{"compound": "orthorhombic zirconium disilicide", "space_group": "No. 63", "system": "He_{i} diffusion", "method": "r2SCAN+rVV10 on rescaled r2SCAN geometries", "remark": "not checked against measurements; reaching this path from the most stable site may cost more", "classical (010) in-plane migration barrier (no ZPE) [eV]": 1.51, "energy barrier to diffusion parallel to the (010) plane with zero-point vibrational energy from r2SCAN [eV]": 1.46}
{"compound": "orthorhombic titanium disilicide", "space_group": "No. 70", "system": "Ar_{i} diffusion, lowest-energy state Ar replacing Si with the host atom displaced, a shortest, c longest axis", "method": "PBEsol on rescaled r2SCAN geometries", "remark": "not checked against measurements; the small cell strains the interstitial, raising its energy; the small cell strains the saddle, raising its energy; an unconverged hop may be higher; a lower path may have been missed; by separate channels that join only at a higher energy", "classical (010) in-plane migration barrier (no ZPE) [eV]": 0.85, "energy barrier to diffusion parallel to the (010) plane with zero-point vibrational energy from r2SCAN [eV]": 0.85}